{"compound": "Si(100)-(2×1), with one F on each dimer atom", "system": "etch step (*Ge)(*Si)SiF2 + HF(g) → (*Si)SiF3 + *GeH (HF breaking the Si-Ge back bond; once the site has reacted with 1 F2; Ge in place of one of the site's Si neighbours), 1.18 nm² cell", "method": "transition-state theory on r²SCAN+rVV10", "remark": "this method missed its lab check on barriers", "log10 of the pseudo-first-order rate constant in s⁻¹ per free site, from the gas at 1 Torr and 25 °C": -12.3, "log10 of the pseudo-first-order rate constant in s⁻¹ per free site, from the gas at 1 Torr and 250 °C": -5.9, "log10 of the pseudo-first-order rate constant in s⁻¹ per free site, from the gas at 1 Torr and 600 °C": -2.4, "base-10 logarithm of the forward rate constant in s⁻¹ at 25 °C, with the adsorbed state as the initial state": -8.3, "base-10 logarithm of the forward rate constant in s⁻¹ at 250 °C, with the adsorbed state as the initial state": 0.4, "base-10 logarithm of the forward rate constant in s⁻¹ at 600 °C, with the adsorbed state as the initial state": 5.1}
{"compound": "amorphous SiO2 with 4.1 OH per nm²", "system": "etch step (*O)3Si(OH) + H2O(g) → (*O)2Si(OH)2 + *OH (H2O breaking the Si-O back bond, with a neighbouring group of the surface as the proton's relay), at the Si that starts bonded to O at 1.59, O at 1.62, O at 1.64 and O at 1.65 Å, whose 1.65 Å bond breaks, 1.45 nm² cell", "method": "transition-state theory on rev-vdW-DF2//r²SCAN+rVV10", "remark": "r2SCAN+rVV10 missed its lab check on barriers; a higher saddle may lie on the way; one patch of a glass that a learned potential made; one site of one small amorphous model; the surface is metastable, as it has a lower form", "common logarithm of the rate in s⁻¹ per empty site for crossing the barrier from the gas at 1 Torr and 25 °C": -10.1, "common logarithm of the rate in s⁻¹ per empty site for crossing the barrier from the gas at 1 Torr and 250 °C": -5.2, "common logarithm of the rate in s⁻¹ per empty site for crossing the barrier from the gas at 1 Torr and 600 °C": -2.5, "log10 of the forward rate constant (s⁻¹) at 25 °C, starting from the adsorbed reactant": -9.5, "log10 of the forward rate constant (s⁻¹) at 250 °C, starting from the adsorbed reactant": -0.5, "log10 of the forward rate constant (s⁻¹) at 600 °C, starting from the adsorbed reactant": 4.3}